## Co1 Ge1 V1 (No. 62), biaxial ε_∥ = +2%, (100) plane
r2SCAN results
lattice parameter a: 5.910 Å
b: 3.704 Å
cell parameter along the c axis: 7.040 Å
density: 7.865 g/cc
nearest-neighbor distance averaged over all atoms: 2.398 Å
shortest Ge nearest-neighbour distance: 2.324 Å

## Cl6 W1 (No. 148)
HSE06+D3 results
lattice parameter a: 6.321 Å
cell parameter along the c axis: 17.20 Å
density: 3.319 g/cc
nearest-neighbor distance averaged over all atoms: 2.280 Å
shortest Cl nearest-neighbour distance: 2.280 Å
distance from Cl to its farthest first-shell neighbor: 2.280 Å
measured: a = 6.088, c = 16.68 Å (α), density 3.52 g/cm³ (rhombohedral, 298 K)

## MoNbAs3 (C2/m)
r2SCAN results
lattice parameter a: 13.95 Å
b: 3.304 Å
cell parameter along the c axis: 10.05 Å
density: 7.425 g/cc
nearest-neighbor distance averaged over all atoms: 2.527 Å
interaxial angle β in the conventional cell: 127.0 degrees

## Cs1 Ge2 La1 O6 (No. 123)
r2SCAN results
lattice parameter a: 3.937 Å
cell parameter along the c axis: 7.726 Å
density: 7.116 g/cc
nearest-neighbor distance averaged over all atoms: 2.100 Å